We ran r2SCAN on r2SCAN+rVV10 geometries on a surface Mo atom (bonded to 2 H, O and 10 Mo; 1.1 Å below the adsorbate-free surface's top heavy atom) beside the adsorbed product of the step H2 → H* + H* (H2 dissociates at a bond to H) on Mo(110)-(2×1)-O (θ = 1/2, 3-fold hollow sites) (θ = 0.89 nm⁻²) (remark: the product may have lower forms) and found that its Bader charge of Mo (ground state) is 0.64 e and its Bader charge of Mo (with the core hole, counting its charge) is 0.17 e.